Q: What does scalar-relativistic LDA give for the F + Ge system (two neutral atoms in free space) (lowest-lying state found, central collision (b = 0), energy in the centre-of-mass frame) (remark: not checked against measurements)?
A: The distance of closest approach (at 1000 eV) is 0.4128 Å and the distance of closest approach (at 3000 eV) is 0.2691 Å.